Within r2SCAN, YPdPtIn (space group P-3m1) is found to have an unscreened Drude plasma frequency ħω_p of 4.77 eV, a minimum principal-axis bare plasma energy ħω_p,min of 3.64 eV, a ħω of the lowest plasmon of 12.04 eV, a localized surface plasmon resonance quality factor −ε_1/ε_2 at 633 nm of 0.36, an opaque-surface solar absorptance α_sol of 38 % and a visible transmittance T_vis at a film thickness of 10 nm of 39 %.